DFT results

Within DFT-r2SCAN, an O atom (bonded to 1 In and 2 Zn; to 2 In and 2 Zn without the defect; 3.97 Å from the defect) at an O vacancy (charge +2; the missing O was bonded to 1 Ga and 3 Zn; nearest metals Zn at 2.1 Å, Zn at 2.1 Å, Ga at 2.1 Å, Zn at 2.3 Å and Ga at 3.1 Å) in InGaZnO4 in the amorphous state (remark: not checked against measurements; a learned potential made the glass; without the cell's charged background, about 0.2 eV higher per unit of positive charge; with the core hole its sign may differ) is found to have an initial-state O 1s core-level binding energy shift relative to the O average in the defect-free film of 0.04 eV and an initial-state ΔBE(O 1s) vs. the same atom without the defect of 0.01 eV.